Simulation summary

HISS predicts that one Cl atom replacing one O atom in amorphous In-Ga oxide (In:Ga atomic ratio 1:1) (O site with Ga–O = 1.83 Å and In–O = 2.11, 2.16 Å before defect formation) (remark: a learned potential made the glass; not checked against measurements; one site in one model) has a Fermi level, counted upwards from the conduction band minimum, at which the ion takes two electrons and parts into a neutral O vacancy and a distant ion (charge +1) of 0.52 eV.